Formula & Symmetry & Case & Theory & Remark & Result \\
\hline
monoclinic HfO2 & P21/c & S on O's site next to Sr on Hf's site, charge +1, spin 1/2, on the O site with 3 Hf at a mean 2.08 Å, about C1 symmetry & PBEsol on HSE06 geometries & this charge is never the stable one & net spin on all the Hf atoms 0.03 electrons; net spin on all the O atoms 0.51 electrons; net spin on all the S atoms 0.44 electrons; net spin on all the Sr atoms 0.02 electrons \\
ordered Hf$_{0.5}$Zr$_{0.5}$O$_{2}$ & Pc, no. 7 & defect pair of tungsten substituting for hafnium and an oxygen vacancy, polar orthorhombic phase, Hf and Zr in alternate (001) planes, charge 0, spin 1, on the O site with 2 Hf and 2 Zr at a mean 2.19 Å, about C1 symmetry & r2SCAN on HSE06 geometries & - & net spin on all the Hf atoms 0.01 electrons; net spin on all the O atoms 0.39 electrons; net spin on all the W atoms 1.56 electrons; net spin on all the Zr atoms 0.03 electrons \\